trigonal Ga<sub>2</sub>Al<sub>2</sub>P<sub>3</sub>As [P3m1], neutral V<sub>Al</sub> (next to 4 P), cell size N<sub>atoms</sub> = 32
functional: PBEsol+D3
remark: doubtful
net spin moment of the cell: 1.096 μB

trigonal V<sub>2</sub>WMoS<sub>8</sub> [P3m1], neutral Va<sub>S</sub> (site 6 of 8), cell size N<sub>atoms</sub> = 36
functional: r2SCAN+D3(BJ)
density of states within about 0.4 eV of the Fermi level: 0.163 states/eV per atom
spin polarisation near the Fermi level: -51.25 %
net spin moment of the cell: 5.807 μB
largest spin moment on one atom: 0.957 μB

Na2H6PtO6 [P-3], sheet, 2 layers
functional: rVV10
theoretical smallest direct gap: 2.677 eV

tetragonal La<sub>2</sub>Cu<sub>3</sub>Ga<sub>4</sub>Al [P-4m2], Hf<sub>La</sub>, substituted fraction x = 1/8
functional: BEEF-vdW
density of states within about 0.4 eV of the Fermi level: 0.456 states/eV per atom

tetragonal SrBa<sub>2</sub>NSb [P4/mmm]
functional: vdW-DF2
elastic constant C44: 30.38 GPa
Poisson's ratio (Hill average): 0.208
longitudinal speed of sound in a polycrystal: 3.897 km/s
transverse speed of sound in a polycrystal: 2.367 km/s
elastic Debye temperature: 240.3 K

trigonal LiBaInCl<sub>6</sub> (11-20) [P312], slab thickness = 6.6 Å
functional: hybrid DFT (HSE06)
mean distance to the nearest neighbour: 2.429 Å
distance between the film's outermost nuclei: 6.188 Å
shortest distance between two atoms: 2.247 Å

hexagonal Ta<sub>2</sub>Mn<sub>3</sub>Ni [P6<sub>3</sub>/mmc]
functional: DFT (LDA)
density of states within about 0.4 eV of the Fermi level: 0.992 states/eV per atom

orthorhombic Ca<sub>2</sub>BiAsO<sub>6</sub> [Cmc2<sub>1</sub>], Sb<sub>Bi</sub>, substituted fraction x = 1/4
functional: DFT (r2SCAN)
substitution energy: -0.17 eV

UNi4Zn [F-43m], Li substituting for Zn, 1 in 4
functional: DFT (r2SCAN)
density of states within about 0.4 eV of the Fermi level: 1.192 states/eV per atom

orthorhombic VCoNi<sub>2</sub>Si<sub>5</sub> (010) [Imm2], slab thickness = 3.8 Å
functional: DFT (r2SCAN)
ionization potential: 4.54 eV

trigonal Ba<sub>2</sub>PdSn<sub>6</sub> (10-10) [P-3m1], slab thickness = 11.9 Å
functional: hybrid DFT (HSE06)
remark: doubtful
work function: 2.93 eV

ZrTiSi4 [Pmma], (100) surface, 5.4 Å film
functional: DFT (PBEsol)
surface energy: 1.89 J/m²

KAg2PSe4 [I-42m], (100) surface, 10.3 Å film
functional: r2SCAN+rVV10
electron affinity: 3.53 eV

tetragonal Sc<sub>2</sub>As (100) [P4/nmm], slab thickness = 11.8 Å
functional: HISS+SOC
density of states within about 0.2 eV of the Fermi level: 0.713 states/eV per atom

orthorhombic Ti<sub>2</sub>Ru (110) [Cmcm], slab thickness = 8.9 Å
functional: hybrid DFT (HSE06)
density of states within about 0.2 eV of the Fermi level: 0.618 states/eV per atom

Zn3SSe2 [I-4m2], (100) surface, 5.9 Å film
functional: r2SCAN+D4
theoretical band gap: 2.48 eV

zinc-blende AlAs [F-43m], (110) surface, 8.0 Å film
functional: HSE06@PBE
theoretical band gap: 1.86 eV
expt.: bulk AlAs (cubic, F-43m): band gap 2.16 eV (indirect)

tetragonal V<sub>4</sub>Fe<sub>5</sub>Ga [P4/mmm]
functional: PET-OMat-S (machine-learned potential)
bulk modulus: 182 GPa

monoclinic PtAgO<sub>2</sub> [P2/m], Hg<sub>Ag</sub> (site 2 of 2), substituted fraction x = 1/6
functional: DFT (r2SCAN)
substitution energy: 0.71 eV

MoNiCu [P-6m2], (11-20) surface, 10.2 Å film
functional: DFT (PBEsol)
work function: 5.07 eV

monoclinic MoWS<sub>2</sub>Se<sub>2</sub> [P2/m]
functional: rev-vdW-DF2
volume: 19.3 Å³ per atom

tetragonal Rb<sub>2</sub>TeCl<sub>2</sub>Br<sub>4</sub> (101) [I4/m], slab thickness = 18.3 Å
functional: r2SCAN+D4
theoretical smallest direct gap: 2.460 eV

tetragonal Sr<sub>2</sub>Ca<sub>2</sub>Bi<sub>2</sub>S (100) [I4/mmm], slab thickness = 10.3 Å
functional: BEEF-vdW
theoretical smallest direct gap: 0.536 eV

monoclinic Cs<sub>2</sub>PbZn<sub>2</sub>S<sub>4</sub> (010) [C2/m], slab thickness = 4.0 Å
functional: hybrid DFT (HSE06)
theoretical band gap: 3.01 eV

hexagonal MnAl<sub>6</sub>Si<sub>2</sub> (10-10) [P-62m], slab thickness = 5.9 Å
functional: DFT (PBEsol)
remark: doubtful
spin polarisation near the Fermi level: 2.85 %

monoclinic ordered Sr<sub>0.5</sub>Ca<sub>0.5</sub>N<sub>2</sub> [C2], Ba<sub>Sr</sub>, substituted fraction x = 1/4
functional: hybrid DFT (HSE06)
density of states within about 0.4 eV of the Fermi level: 0.351 states/eV per atom

hexagonal Hf<sub>6</sub>RuGa<sub>2</sub> [P-62m], Ge<sub>Ga</sub>, substituted fraction x = 1/6
functional: DFT (r2SCAN)
lattice constant a: 7.820 Å
lattice constant c: 3.319 Å
mean distance from the doped site to its 11 nearest neighbours: 2.992 Å
change in volume per atom: -0.198 %

monoclinic Ta<sub>2</sub>RuSi<sub>2</sub> (100) [C2/m], slab thickness = 8.6 Å
functional: DFT (r2SCAN)
density of states within about 0.2 eV of the Fermi level: 0.708 states/eV per atom

trigonal K<sub>2</sub>AgCoH<sub>6</sub> [P-3m1], neutral Ag<sub>K</sub>, cell size N<sub>atoms</sub> = 30
functional: DFT (PBEsol)
theoretical widest gap near the Fermi level: 1.455 eV
theoretical gap between filled and empty levels: 1.455 eV

rhombohedral Mg<sub>2</sub>Ni<sub>3</sub>Si [R-3m], neutral N<sub>i</sub>, cell size N<sub>atoms</sub> = 24
functional: r2SCAN+rVV10
density of states within about 0.4 eV of the Fermi level: 0.431 states/eV per atom

C40 chromium disilicide [P6<sub>2</sub>22], Be<sub>Si</sub>, substituted fraction x = 1/18
functional: DFT (r2SCAN)
lattice constant a: 4.374 Å
lattice constant c: 6.247 Å
mean distance from the doped site to its 10 nearest neighbours: 2.454 Å
change in volume per atom: -0.717 %

monoclinic Pt<sub>2</sub>AgSe<sub>4</sub> [P2/m], Br<sub>Se</sub> (next to 1 Ag and 3 Pt), substituted fraction x = 1/16
functional: r2SCAN+D3(BJ)
theoretical widest gap near the Fermi level: 0.251 eV
theoretical gap between filled and empty levels: 0.000 eV